CoTi2Si2(100) [No. 127], 8.8-Å-thick slab by HSEsol → average DOS within approximately ±0.2 eV of the Fermi level 0.376 states/eV per atom
SrAgZn2In(100) [No. 44], 4.3-Å-thick slab by r²SCAN+SOC → average DOS within approximately ±0.2 eV of the Fermi level 0.638 states/eV per atom